Calculated properties

At the DFT-PBEsol level, Ti-site Si at an ⟨a⟩ edge dislocation of the prismatic slip system in Ti (No. 194) (b = 1/3⟨11-20⟩, line direction [0001], slip plane (1$\bar{1}$00), one defect per 9.2 Å of dislocation line) shows a distance from Si to its nearest atom (at the core) of 2.56 Å, a Löwdin charge of Si (at the core) of -0.68 e, a distance of its best site from the core's centre of 1.3 Å and an excess Voronoi volume of its best site in the clean core of -4.4 %. According to rev-vdW-DF2, CH$_{3}$CH(CH$_{3}$)CH$_{3}$* dissociation to CH$_{3}$CH(CH$_{2}$)CH$_{3}$* + H* on the CoAl(110) surface exposing both Al and Co (remark: this method missed its lab check) has an activation barrier from the adsorbed reactant of 0.69 eV and an energy of the transition state relative to the gas-phase reactant of 0.22 eV. According to RPBE ΔSCF on r²SCAN+rVV10 geometries, a C atom (in C3H5O; bonded to 3 H and C) of reacted EtCOOH (split into C3H5O (on Ir and O) and OH (on Ir)) on 0.25 ML O(fcc)/Ir(111)-(2×2) (at a coverage of 0.98/nm²) (remark: not checked against measurements; other products may be lower; the hole is probably overscreened in this small cell) has a core-level C 1s binding-energy shift (relative to C bonded to 3 H and C in gaseous EtCOOH, after adding the adsorbate-free surface's work function) of -0.79 eV. According to DFT (r2SCAN), substitutional N (N_Si) in the off-centre configuration in ZrSi$_{2}$ (No. 63) (Si 4c site with nearest-neighbor Si at 2.60 Å) has a relaxation volume (216-site supercell) of 0.6 Å³, a distance from the defect atom to the nearest Si atom of 1.84 Å, a displacement of the N defect atom from the center of its site of 0.83 Å and a Bader charge of the N defect atom of -2.00 e. At the RPBE//rev-vdW-DF2 level, the reaction Ru(acac)3(g) + SiCl4(g) + 25/2 H2(g) → RuSi(s) + 15/2 C2H4(g) + 4 HCl(g) + 6 H2O(g) (acac: acetylacetonate) (remark: this method missed its lab check, putting depositions too far uphill) shows an electronic reaction energy of -0.24 eV, a reaction free energy with each gas at 1 bar (200 °C) of -2.77 eV, a reaction free energy with each gas at 1 bar (300 °C) of -3.56 eV and a reaction free energy with each gas at 1 bar (400 °C) of -4.29 eV. According to DFT (r2SCAN), an In atom (bonded to 5 O at 2.06 to 2.15 Å) in amorphous mixed oxide of indium, gallium and zinc in the atomic proportions 2:2:1 (defect-free, melt-quenched sample 5) (remark: such values missed their lab check, which had only other elements; a learned potential made the glass) has a quadrupole coupling C_Q of ¹¹⁵In of 163 MHz and a field-gradient asymmetry η of 0.58. At the r²SCAN+rVV10 level, a C atom (bonded to 3 H and N; one of 8 alike) of intact adsorbed Hf(NMe2)4 on bare MgO(100) (coverage 0.71 per nm²) shows a shortest bond length C-H of 1.09 Å, a longest bond length C-H of 1.10 Å, a bond length C-N of 1.46 Å and a height above the adsorbate-free surface's top heavy atom of 3.2 Å. According to ωB97M-V/SMD//B3LYP-D4 with no outer waters, the aqueous conversion of [Cu(C5HF6O2)(H2O)2] (distorted tetrahedral, singlet, ligand bound by 2 carbonyl O) to [Cu(C5HF6O2)(H2O)] (T-shaped, singlet, ligand bound by 2 carbonyl O) (balanced by liquid water; ligand, in any protonation state: hexafluoroacetylacetonate) (remark: not checked against measurements) has a standard Gibbs energy change at 25 °C of -6.4 kJ/mol. According to PBEsol on rescaled r²SCAN geometries, the V_Al–N complex in IrAl (No. 221) (N coordinated by 3 Al and 2 Ir, vacancy formation energy included, N from NH$_{3}$ releasing H$_{2}$, removed Al referenced to elemental Al) (remark: not checked against measurements; the real crystal is probably full of vacancies, unlike this ideal one) has a solution energy (without zero-point energy) of 5.63 eV and a solution energy (with zero-point energy from r2SCAN) of 5.24 eV. At the RPBE//rev-vdW-DF2 level, beta-V$_{2}$H (No. 12) (remark: not checked against measurements) shows a harmonic free energy of formation at 200 °C (from solid V and H2 gas at 1 bar) of 0.011 eV/atom, a harmonic free energy of formation at 300 °C (from solid V and H2 gas at 1 bar) of 0.034 eV/atom and a harmonic free energy of formation at 400 °C (from solid V and H2 gas at 1 bar) of 0.056 eV/atom. According to ωB97M(2)//PBE0-D3(BJ), the gas-phase reaction Cu(acac)2 + HF → CuF(acac) + Hacac (acac: acetylacetonato) (remark: not checked against measurements) has a reaction enthalpy at 298 K of 81.3 kJ/mol. At the DD-r²SCAN + one-dimensional multiphonon theory with HSE06 coupling level, the O vacancy (VO) in zincite (ZnO) (total magnetic moment 1 μB for q = +1 and 0 μB for q = 0) (remark: one charge is never the lowest (negative U); other routes probably dominate; such values missed their lab check badly, and real capture can be far faster) shows a direct multiphonon capture cross-section at 300 K (hole capture at charge 0) of 1.2e-20 cm². According to HSE06 ΔSCF on r²SCAN+rVV10 geometries, a surface N atom (bonded to 2 H and N; accepting 2 H bonds from N; 1.1 Å above the adsorbate-free surface's top heavy atom) beside reacted XeF2 (split into Xe (with no bond to the surface), F (with no bond to the surface) and F (on Al)) on NH$_{2}$/NH$_{3}$-terminated AlN(0001) (3:1, one adsorbate on each top Al atom) (at a coverage of 1.00/nm²) (remark: its lab check passed, but had no case like this; the slab has an unscreened polarization field; the slab's own field lowers the top's lines by roughly 0.55 eV against the substrate's; other products may be lower) has a core-level N 1s binding energy (from the vacuum level of the adsorbate-free surface, calibrated to one measured line) of 403.51 eV and a core-level N 1s binding-energy shift (relative to the substrate's own line) of 2.75 eV. At the harmonic transition-state theory on rev-vdW-DF2 level, the reaction Ir(acac)(CO)2* → Ir(acac)(CO)* + CO* on Si-terminated IrSi(011) (axes b < a < c) (acac: acetylacetonate) (remark: this method missed its lab check on barriers; the saddle has no imaginary mode on a rigid slab) shows a log10 of the forward rate constant in s⁻¹ (200 °C) of 8.2, a log10 of the forward rate constant in s⁻¹ (300 °C) of 9.1, a log10 of the forward rate constant in s⁻¹ (400 °C) of 9.7, a log10 of the backward rate constant in s⁻¹ (300 °C, per site at unit coverages) of 1.5 and a log10 of the reaction probability per collision from the gas (300 °C) of 0.0. According to one-shot HSE06 on r²SCAN+rVV10 orbitals and geometries, a free-standing (111) film of 3 cation layers cut from monoclinic (P21/c) HfO2 (with 4 H2O taken up on each face per 49 Å² cell) (remark: not checked against measurements; sensitive to the arrangement of H) has a change in ionisation energy from the bare film (from the bulk band edge, mean of both faces) of -1.09 eV. According to HSE06-D3(BJ)//r²SCAN+rVV10, the reaction SiHCl3(g) → SiHCl2* + Cl* (dissociative adsorption) at the two atoms of one dimer (bare Si and bare Si) on Si$_{0.75}$Ge$_{0.25}$(001) 2×1 surface with spectator H adatoms away from the reaction site, its in-plane lattice fixed to that of Si (−1.0% strain) (2.36 nm² supercell) (remark: not checked against measurements; one random arrangement of the alloy) has an adsorption energy before reaction (negative if bound) of -0.50 eV and a reaction energy (from the separated reactants to the product) of -2.61 eV. At the B2GP-PLYP-D3(BJ)//ωB97X-D3(BJ) level, the gas-phase dissociative electron attachment e⁻ + C2H5 → CH3⁻ + CH2 (parent molecule: ethyl radical) (remark: not checked against measurements) shows a thermochemical threshold energy at 0 K of 4.23 eV. According to PBE0-D3(BJ)//ωB97X-D3(BJ), the gas-phase abstraction MoOF4 + SiH3 → MoOF3 + SiH3F (remark: the same calculation in ωB97M-V missed its lab check on transition metals' reaction enthalpies) has a reaction enthalpy at 298 K of -183.8 kJ/mol. At the rev-vdW-DF2 level, PdF$_{2}$ (No. 61) (remark: open d shells are described poorly without a U) shows a highest phonon frequency, without LO-TO splitting of 375 cm-1, a zero-point energy of 0.042 eV/atom and a vibrational entropy at 298 K per mole of formula units of 81.2 J/(mol K). According to r²SCAN+rVV10, Mo(CO)6 adsorbed on bare Ni(111) (coverage 1.20 per nm², intact) (remark: at best metastable, as a reacted form is lower in r2SCAN+rVV10) has a deformation energy of the surface of 0.20 eV, a deformation energy of the adsorbate of 2.34 eV, an interaction energy of the deformed adsorbate and surface of -5.35 eV and a nonlocal dispersion term of the adsorption energy of -0.96 eV. At the ωB97M-V//r²SCAN+rVV10 with a CCSD(T) cluster correction level, the reaction OH* + CF3C2H4SH → C3H4F3S* + H2O on amorphous SiO2 with 4.1 OH per nm² (1.45 nm² cell) (remark: r2SCAN+rVV10 missed its lab check on barriers; an unconfirmed saddle; one patch of a glass that a learned potential made; the slab has a lower form) shows a transition-state energy (relative to the separated reactants) of 0.89 eV. At the r²SCAN+rVV10//rev-vdW-DF2 level, the reaction EtCpH* → (EtCp)* + H* on Ni-terminated δ-Ni2Si(100) (axes b < a < c) (EtCpH: 1-ethylcyclopentadiene) (remark: the same calculation in rev-vdW-DF2 missed its lab check) shows an activation barrier from the adsorbed reactant of 0.80 eV and an energy of the transition state relative to the gas-phase reactant of -1.69 eV. At the transition-state theory on r²SCAN+rVV10 level, the reaction N-H* + MoCl5 → N-MoCl4* + HCl at a full inhibitor layer of hexafluoroacetylacetone (enol) (bound by Hhfac + NH2* → C5HO2F6* + NH3; 1.7 per nm²) on amorphous Si$_{3}$N$_{4}$ with surface densities of 4.3 NH$_{2}$ and 4.3 NH per nm² (at a gas pressure of 10 Pa, in a 1.16 nm² simulation cell) (remark: not checked against measurements; its edge-sharing tetrahedra may be unusually reactive; one patch of a glass that a learned potential made; the slab has a lower form; with estimated vibrations) shows a log10 of the net rate per site in s⁻¹, ignoring competing reactions (250 °C) of -7.1, a log10 of the net rate per site in s⁻¹, ignoring competing reactions (400 °C) of -5.8 and a log10 of the net rate per site in s⁻¹, ignoring competing reactions (550 °C) of -4.9. At the LDA on rescaled PBEsol geometries level, the Pt(775) surface (No. 225) (vicinal to (111), no surface reconstruction) (remark: not checked against measurements) shows a work function of 5.90 eV. Experimentally, Pt (Fm-3m) has a work function of 5.32 eV (effective work function). According to DFT-PBEsol, a superlattice of alternating (111) layers of perovskite SrTiO$_{3}$ and CaZrO$_{3}$ (2 and 2 cation planes in turn, stress-free, space group R3, pseudocubic axes a ≤ b ≤ c, single domain at 0 K and fixed strain) (remark: the same calculation in r2SCAN+rVV10 missed its lab check; the cell is polar, so this may be a frozen ferroelectric's response; omits the quantum motion that keeps real SrTiO3 non-polar) has a mean static permittivity of 39.5, a static permittivity normal to the layers of 37.6, a static permittivity along a of 39.3, a static permittivity along b of 39.5 and a static permittivity along c of 39.6. According to DFT (r2SCAN), Ta interstitial in a-Ru$_{50}$Ta$_{50}$ (initially placed in the largest voids and relaxed, averaged over sites) (remark: a learned potential made the glass) has a Bader charge of Ta (at the easiest hop's saddle) of 0.83 e, a Bader volume of Ta (at the easiest hop's saddle) of 15.0 Å³, a magnetic moment of Ta (at the easiest hop's saddle) of 0.0 μB and a distance from Ta to its nearest atom (at the easiest hop's saddle) of 2.45 Å. At the unimolecular rate theory on ωB97M-V//PBE0-D3(BJ) level, gaseous NbBr4 (10 Pa mixed with 100 Pa of N$_{2}$) (remark: this method missed its lab check on main-group rates) shows a log10 of an upper bound on the total one-step unimolecular decomposition rate in s⁻¹ (100 °C) of -27.7, a log10 of an upper bound on the total one-step unimolecular decomposition rate in s⁻¹ (200 °C) of -18.7, a log10 of an upper bound on the total one-step unimolecular decomposition rate in s⁻¹ (300 °C) of -13.0, a log10 of an upper bound on the total one-step unimolecular decomposition rate in s⁻¹ (400 °C) of -9.1 and a temperature at which an upper bound on the total one-step unimolecular decomposition rate reaches 0.01 s⁻¹ of 740 °C. According to r²SCAN+rVV10, LaAlO$_{3}$ perovskite (epitaxial (001) film, -3% in-plane biaxial strain, I4/mcm symmetry, axes a$_{pc}$ ≤ b$_{pc}$) (remark: this method missed its lab check; r2SCAN+rVV10 missed a lab check of how strain shifts anatase's soft mode) has a soft-mode frequency along a of 206 cm-1, a soft-mode frequency along b of 206 cm-1, a soft-mode frequency along c of 192 cm-1, a soft-mode share of the ionic permittivity along a of 0.74, a soft-mode share of the ionic permittivity along b of 0.74 and a soft-mode share of the ionic permittivity along c of 0.78. At the ωB97M-V//ωB97X-D3(BJ) level, gaseous GeH(CO) (name: carbonylhydridogermanium) (remark: not checked against measurements) shows an adiabatic electron affinity of 1.24 eV. According to transition-state theory on rev-vdW-DF2//r²SCAN+rVV10, MoOF4 adsorbed on a full inhibitor layer of bis(dimethylamino)dimethylsilane (bound by SiMe2(NMe2)2 → SiC4H12N* + C2H6N*; 1.1 per nm²), less one molecule per cell, on pristine TiN(100) (at a gas pressure of 10 Pa, in a 1.78 nm² simulation cell) (remark: not checked against measurements; its electronic state is in doubt; with estimated vibrations) has a log10 of the equilibrium fractional coverage by the intact molecule, ignoring reactions (400 °C) of 0.0. At the a mean-field microkinetic model on RPBE//rev-vdW-DF2 (worse than guessing on published processes) level, thermal ALD of WSi2 on Si-terminated tetragonal WSi2(112) using WBr5 and then SiH2Cl2 (doses: 10 Pa for 2 s then 100 Pa for 10 s, with 5 s purges) (remark: this model missed its lab check; growth from the precursor alone may be false; some by-products' volatility is assumed; saturation is unsure, as dense layers rebuild the surface; no growth of WSi2; that may be false, as this functional puts deposition too far uphill) shows a net Si growth per cycle (300 °C) of 0.00 atoms/nm² and a net W growth per cycle (300 °C) of 0.00 atoms/nm². According to PBE0-D3(BJ), gaseous TeMe(vinyl) has a shortest Te-C distance (centre to ligand) of 2.083 Å, a longest Te-C distance (centre to ligand) of 2.128 Å, an intrinsic atomic orbital charge on the central Te of 0.36 e and a Bader charge on the central Te of 0.52 e.